First-principles data

| formula | space group | case | method | remark | result | experiment |
|---|---|---|---|---|---|---|
| stishovite (SiO₂) | - | (100) surface, film thickness 16.9 Å | PBE | - | surface energy 0.98 J/m² | SiO2 (phase not stated): mean surface energy = 0.307 J/m² (silica) |
| InAlO3 | Cm | - | PBE | - | calculated band gap 1.66 eV | - |
| Zr₃Se₄Te₂ | P3m1 | V_Se⁰ center (site 3 of 4), 36-atom supercell, elemental reference states | rVV10 | - | formation energy 3.58 eV | - |
| TiCoSi | Pnma | (001) surface, 10.4 Å film | PBE | - | surface energy 2.69 J/m² | - |
| Ga₃AlN₂AsP | Cm | - | LDA | doubtful | density of states within about 0.4 eV of the Fermi level 0.088 states/eV per atom | - |
| In₂Ga₂As₃Sb | Pm | Ga_As⁰ center (site 3 of 3), 32-atom supercell, elemental reference states | WC | doubtful: it includes the strain energy of another functional's geometry | formation energy 1.57 eV | - |
| TaMoS3Te | P3m1 | - | PBE+D3(BJ) | doubtful | density of states within about 0.4 eV of the Fermi level 0.383 states/eV per atom | - |
| K₂Be₂AsP | P-6m2 | (11-20) surface, film thickness 7.6 Å | HSE06@PBE | - | calculated smallest direct gap 2.308 eV | - |
| Ga3Al2BP6 | Cm | - | PBE | - | mean distance from B to its 4 nearest neighbours 2.050 Å; mean distance from Al to its 4 nearest neighbours 2.400 Å | - |
| Ti2CTeSe | Cmcm | - | LDA | doubtful: it includes the strain energy of another functional's geometry | formation energy -0.54 eV per atom | - |
| anatase-type ZrO2 | I41/amd | (001) surface, 10.8 Å film | PBEsol | doubtful: it includes the strain energy of another functional's geometry | surface energy 1.25 J/m² | ZrO2 (monoclinic, P21/c): mean surface energy = 1.9 J/m² (surface enthalpy, derived from experimental data) |
| YScTa₂O₈ (yttrium scandium tantalum oxide) | P2 | - | PBEsol | - | mean distance from Y to its 8 nearest neighbours 2.429 Å; mean distance from Sc to its 8 nearest neighbours 2.373 Å | - |
| wurtzite BN | - | (11-20) surface, film thickness 7.6 Å | PBEsol | - | ionization energy 6.69 eV | - |
| Sn2S3Se | Pmc21 | - | PBE+D3(BJ) | - | volume 23.3 Å³ per atom | - |
| W4S5Te3 | P3m1 | Ta substituting for W (site 4 of 4), 1 in 12 | PET-OMat-S+D3(BJ) (machine-learned potential) | - | substitution energy -1.15 eV | - |
| Si₃C₂Ge | I-4m2 | N_C center, 1 in every 10 substituted | LDA | doubtful: it includes the strain energy of another functional's geometry | substitution energy -0.76 eV | - |
| Co₂Ni₂Si₇Ge | Fmm2 | In_Si center (site 1 of 5), 1 in every 14 substituted | PBE | - | substitution energy 1.57 eV | - |
| In₄AlGaAs₆ (indium aluminum gallium arsenide) | Cm | (010) surface, film thickness 6.3 Å | PBEsol | - | ionization energy 4.89 eV | - |
| CuO | P42/mmc | (101) surface, 10.1 Å film | PBEsol | - | surface energy 0.74 J/m² | - |
| ZrV₂H₄ (zirconium vanadium hydride) | I4₁/a | - | PET-OMat-S (machine-learned potential) | - | shear modulus (Hill average) 62.98 GPa; Young's modulus (Hill average) 167.3 GPa; elastic constant C11 241.5 GPa; elastic constant C12 138.1 GPa; elastic constant C13 114.5 GPa; elastic constant C33 242.8 GPa | - |
| CdSnAs₂ (cadmium tin arsenide) | R-3m | (11-20) surface, film thickness 7.9 Å | RPBE | - | work function 4.49 eV | - |
| Ti₃Mo₃Al₂C₄ (titanium molybdenum aluminum carbide) | P3m1 | Sn_Al center (next to 6 Al and 6 Mo), 25% Sn doping | r2SCAN | - | density of states within about 0.4 eV of the Fermi level 0.442 states/eV per atom | - |
| Sr₂Sc₂CAs₂ | P-6m2 | Ag_Sr center, 1 in every 8 substituted | PBEsol | - | lattice constant a 3.956 Å; lattice constant c 12.32 Å; mean distance from the doped site to its 4 nearest neighbours 2.816 Å; change in volume per atom -3.787 % | - |
| CsGaS₂-mC16 | - | (001) surface, film thickness 8.3 Å | HSE06@PBE | - | calculated band gap 3.76 eV | - |